Simulation summary

Ba5In4Te4S7 (space group Imm2) by AMSET without the carriers' screening of phonons (r2SCAN's bands fitted to HSE06's, with spin-orbit coupling) → p-type carrier mobility at 900 K computed with AMSET 2 cm²/(V s), AMSET-calculated p-type power factor maximized over carrier concentration at 900 K 1.1 μW/(cm K²), Seebeck coefficient calculated with AMSET at 900 K and a hole concentration of 10¹⁹ cm⁻³ 388 uV/K, ZT_max (p-type, T = 900 K, κ_ph assumed) 0.10, AMSET hole mobility along the second-best axis at 900 K 2 cm²/(V s), hole POP scattering rate at 900 K (undoped crystal) 718.5 per ps
SrGa4Se7 (space group Pc), temperature: 900, bands: hse06, carriers: holes, doping: 19 by AMSET without the carriers' screening of phonons (r2SCAN's bands fitted to HSE06's, with spin-orbit coupling) → p-type carrier mobility at 900 K computed with AMSET 1 cm²/(V s), AMSET hole mobility along the second-best axis at 900 K 0.0 cm²/(V s), POP share of the total hole scattering rate at 900 K (pure crystal) 96 %, hole POP scattering rate at 900 K (undoped crystal) 787.3 per ps, hole drift mobility μ computed using AMSET at a carrier density of 10¹⁹ cm⁻³ and 900 K 1 cm²/(V s), p-type conductivity at p = 10¹⁹ cm⁻³ and 900 K (AMSET) 1 S/cm